{"formula": "Li3Al3Sb4", "sg": "P-42m", "case": "(110) surface", "xc": "r²SCAN+rVV10", "surface energy per unit area [J/m2]": 0.54}
{"formula": "TiNi6Pt4ZnAl8", "sg": "P4/mmm", "xc": "r2SCAN", "magnetic moment [μB/atom]": 0.00}
{"formula": "Ti12Ga5C6Te", "sg": "P-6m2", "xc": "PBEsol", "magnetic moment [μB/atom]": 0.00}
{"formula": "Zn3TeSe2", "sg": "Cc", "xc": "r²SCAN+rVV10", "percentage area of the main crystallographic form in the equilibrium habit [%]": 32, "ECS sphericity": 0.90}
{"formula": "Zr5TiMo12O47Se", "sg": "P1", "xc": "r²SCAN+rVV10", "G-modulus [GPa]": 18, "Young's modulus of elasticity [GPa]": 44}
{"formula": "Mg2Ti3O8", "sg": "P6_3mc", "xc": "r2SCAN", "magnetic moment [μB/atom]": 0.00}
{"formula": "CsLi2TlTiO4", "sg": "P1", "xc": "r²SCAN+rVV10", "calculated lowest direct bandgap [eV]": 3.26}
{"formula": "GeSi3C4", "sg": "P63mc", "case": "B on C's site", "xc": "the study of a defect (r²SCAN+rVV10, against HSE06's band edges, with one trapped carrier's self-interaction removed)", "E_f(defect) at E_F = (E_V + E_C)/2 for the most favorable chemical potentials [eV]": 1.47}
{"formula": "Y3Zr2Sn3", "sg": "P6_3/mcm", "case": "(0001) facet", "xc": "r2SCAN", "remark": "on (0001), next to Zr", "activation barrier E_a for dissociative adsorption of CH4(g) calculated with the r2SCAN functional [eV]": 0.40, "kinetic barrier to dissociation of surface-bound CH4 with the r2SCAN meta-GGA [eV]": 0.62, "E_TS for CH4 dissociation in r2SCAN [eV]": 0.40}
{"formula": "LiMg2ZnInO5", "sg": "Cm", "xc": "r²SCAN+U, scaled to measurement", "photoluminescence (PL) emission energy of divalent manganese from r2SCAN with a Hubbard U correction [eV]": 1.75}
{"formula": "V3W13SnAs", "sg": "I4mm", "xc": "PBEsol", "average surface energy of the equilibrium crystal shape [J/m2]": 1.09, "percentage area of the main crystallographic form in the equilibrium habit [%]": 76, "Wulff shape flatness": 6.06, "elongation of the Wulff shape": 1, "ECS sphericity": 0.56, "nanoparticle formation energy (size 5 nm) [eV per atom]": 0.179}
{"formula": "ordered Ni4Ga0.5Al0.5", "sg": "R-3m", "xc": "r2SCAN", "magnetic moment [μB/atom]": 0.33}
{"formula": "GeAsS3Cl", "sg": "P-3", "case": "(0001) facet", "xc": "HSE06, as a correction to r²SCAN+rVV10", "HSE06 ionisation potential (IP) for the lowest-energy facet [eV]": 6.82, "EA (HSE06) [eV]": 3.42}
{"formula": "Zr2S", "sg": "P6_3/mmc", "case": "(0001) facet", "xc": "r²SCAN+rVV10", "WF [eV]": 4.90}
{"formula": "CsV6Sb6", "sg": "C2/m", "xc": "r²SCAN+rVV10", "maximum on-site magnetic moment [μB]": 0.41, "magnetization [T]": 0.01, "magnitude of the spin polarization at the Fermi level [%]": 9, "ferromagnetic stabilization energy relative to the lowest competing magnetic order [meV per magnetic atom]": -112.5}
{"formula": "Co5Cu3Al7Si", "sg": "R3m", "xc": "r2SCAN", "maximum on-site magnetic moment [μB]": 1.18, "magnetization [T]": 0.07, "magnitude of the spin polarization at the Fermi level [%]": 18, "ferromagnetic stabilization energy relative to the lowest competing magnetic order [meV per magnetic atom]": -9}
{"formula": "NiAs-type PtBi", "sg": "P6_3/mmc", "case": "(11-20) facet", "xc": "r²SCAN+rVV10", "WF [eV]": 4.43}
{"formula": "Rb2CrSe3", "sg": "C2/m", "case": "(1 1 -1) facet, slab: large", "xc": "the study of adsorption in HSE06 (starting from r²SCAN+rVV10's structures)", "adsorption energy E_ads of H at the HSE06 level [eV]": -0.15}
{"formula": "Ca5Mg4V6O24", "sg": "C2", "case": "(1 3 -1) facet", "xc": "r2SCAN", "surface energy per unit area [J/m2]": 0.85}
{"formula": "CsRh6Al4Te2", "sg": "P4/mmm", "xc": "r2SCAN", "average volume per atom [Å³/atom]": 18.9}
{"formula": "YCo2B2", "sg": "I4/mmm", "xc": "r2SCAN", "magnetic moment [μB/atom]": 0.00}
{"formula": "KPdSe", "sg": "P2_1/c", "case": "neutral Se vacancy, selenium-rich environment", "xc": "r2SCAN", "formation enthalpy [eV]": 3.33}
{"formula": "Cs7AsTe2", "sg": "P2/m", "xc": "HSE06", "calculated electronic band gap [eV]": 0.90}
{"formula": "Cs2Ba2TiNb2O10", "sg": "Cmce", "xc": "r2SCAN", "B_0 [GPa]": 56}